GGA-PBEsol gives scandium indium nitride (Sc$_{2}$InN$_{3}$) (Immm) a cell parameter a of 3.220 Å, a b-axis lattice constant of 4.539 Å and a unit-cell edge length c of 9.579 Å. GGA-PBE gives MgZn$_{4}$SSe$_{4}$ (R3m) a cell parameter a of 4.041 Å, a unit-cell edge length c of 49.71 Å, a calculated density of 4.490 g cm⁻³, a mean nearest-neighbour (NN) spacing of 2.454 Å and a shortest interatomic distance of 2.354 Å.